compound & system & functional & remark & passivation reaction energy (negative if exothermic) exchanging atoms with O2 molecules and grey As (Fermi level at mid-gap of In0.5Ga0.5As) [eV] \\
\hline
As dangling bond (backed by one Al, one Ga and one In) with O in place of the As near the interface of Al2O3 on As-terminated In0.5Ga0.5As(001) & in the In0.5Ga0.5As layer, 0.8 Å from its lower arsenic-terminated (001) boundary with Al2O3 (interface 2) & HSE06 & one site in one model; the defect moves or rebonds away from this site; not checked against measurements & -2.08 \\